Calculated properties

LC-ωPBE gives B1 barium monoxide a volume of 21.0 Å³/atom.